Calculated properties

- amorphous InGaZnO4 of low density (5.24 g/cm³), In atom (bonded to 5 O at 2.06 to 2.20 Å), defect-free, quenched sample 4: LAK on r2SCAN geometries (remark: such values missed their lab check, which had only other elements; a learned potential made the glass; the sign means little, as η is near 1) ¹¹⁵In quadrupolar coupling constant C_Q 146 MHz